First-principles data

Formula	Symmetry	Method	Total magnetic moment per atom [μ_B/atom]
SrCu2Ga	R-3m	DFT (PBE)	0.00
magnesium nickel hydride (MgNi2H5)	No. 65	r2SCAN meta-GGA	0.00
LiPtPb	P63/mmc	r2SCAN meta-GGA	0.00
intermetallic MnPtBe2	No. 225	DFT (PBE)	0.77